Crystal; Case; Functional; Remark; Desorption energy of the gaseous product [eV]
β-Si3N4(0001) with surface densities of 6.0 NH2/nm² and 6.0 NH/nm²; "etch step (*N)2SiF2 + HF(g) + H2O(g) → (*N)SiF3 + *NH + H2O(g) (HF breaking the Si-N back bond, with H2O as the proton's relay; once the site has reacted with 1 HF; the site also has a dative bond to *NH2), 1.50 nm² cell"; ωB97M-V//r²SCAN+rVV10; "not checked against measurements; a better way to the gas may need less"; 0.43